[PBE+D3(BJ)] TaPt3S2Se6 in Pm: mean density of states in a window of roughly ±0.4 eV centred on E_F = 0.261 states/eV per atom
[PW91] A15 V3Si (remark: doubtful): mean density of states in a window of roughly ±0.4 eV centred on E_F = 1.177 states/eV per atom
[r²SCAN] tetragonal Y2PCl3 in P4/mmm, neutral Y vacancy defect, 24-atom supercell (remark: doubtful): mean density of states in a window of roughly ±0.4 eV centred on E_F = 0.441 states/eV per atom
[PBE+D3(BJ)] trigonal TaWSe2Te2 in P3m1, P-for-Te substitution (next to 3 Ta), 1/8 substitution (remark: doubtful: the average over energy may be far from the value at the Fermi level itself, and can even change the other way): mean density of states in a window of roughly ±0.4 eV centred on E_F = 0.437 states/eV per atom
[GGA-PBE] MoGaAs in Fmm2, under +0.8% of biaxial strain in the (110) plane: mean density of states in a window of roughly ±0.4 eV centred on E_F = 0.277 states/eV per atom
[revPBE] PtCo2NiAl4 in P4/mmm: mean density of states in a window of roughly ±0.4 eV centred on E_F = 0.483 states/eV per atom
[r²SCAN] trigonal Al2B2P3N in P3m1: mean density of states in a window of roughly ±0.4 eV centred on E_F = 0.058 states/eV per atom
[GGA-PBEsol] In2GaSb3 in P3m1, neutral In-on-Ga antisite, 24-atom cell (remark: doubtful): mean density of states in a window of roughly ±0.4 eV centred on E_F = 0.050 states/eV per atom
[PBE+D3(BJ)] hexagonal NbWO4 in P-6m2, Bi-for-Nb substitution, 1/4 substitution: mean density of states in a window of roughly ±0.4 eV centred on E_F = 0.071 states/eV per atom
[WC] trigonal CuGaS2 in P3m1, neutral S vacancy defect (next to 3 Cu and 1 Ga), -4.5% biaxial strain in the (0001) plane, 36-atom supercell (remark: doubtful: the average over energy may be far from the value at the Fermi level itself, and can even change the other way): mean density of states in a window of roughly ±0.4 eV centred on E_F = 0.116 states/eV per atom
[r²SCAN] rhombohedral TaRu in R-3m, Ti-for-Ta substitution, 1/16 substitution: mean density of states in a window of roughly ±0.4 eV centred on E_F = 0.911 states/eV per atom
[rev-vdW-DF2] TiTaCN in R3m, Bi substituting for Ta, 1 in 7: mean density of states in a window of roughly ±0.4 eV centred on E_F = 0.317 states/eV per atom